Calculated properties

TiNbRh₂Cu in Ama2, orthorhombic, at the lattice parameters of TiNbCo₂Cu by HISS → calculated E_g 0.00 eV
lanthanum copper oxysulfide in P4/nmm, tetragonal by DFT (r2SCAN) → calculated E_g 1.93 eV [experiment: band gap 3.1 eV (ZrCuSiAs type, direct)]